formula, space group, system, functional, calculated minimum vertical band gap [eV]
C6H15N3O7, P2_1, at 1.5 GPa, DSH, 8.597